First-principles data

InGaZnO4 in the amorphous state, Ga atom (bonded to 4 O; 3.87 Å from the defect) at interstitial H (charge -1; as H on metal; nearest metals Zn at 1.7 Å, In at 1.9 Å, Zn at 2.7 Å, In at 2.9 Å and Ga at 3.3 Å) | HSE06 on r2SCAN geometries (remark: such values missed their lab check; a learned potential made the glass; usually not the lowest form at this charge; includes a lasting rearrangement of the glass) | quadrupole interaction constant C_Q of the ⁷¹Ga nucleus: 21.6 MHz